Simulation summary

rocksalt ZrN (#225), O on the N site (O<sub>N</sub>), 1 out of 16
functional: LDA
density of states within about 0.4 eV of the Fermi level: 0.311 states/eV per atom

Co<sub>2</sub>NiSi<sub>6</sub> (#164), Ge on the Si site (Ge<sub>Si</sub>) (next to 4 Co), 1 out of 24
functional: LDA
density of states within about 0.4 eV of the Fermi level: 0.260 states/eV per atom

Sn3S4TeSe (P3m1)
functional: r2SCAN+rVV10
density of states within about 0.4 eV of the Fermi level: 0.169 states/eV per atom

TiPt3Si4 (Pm)
functional: PBE
density of states within about 0.4 eV of the Fermi level: 0.503 states/eV per atom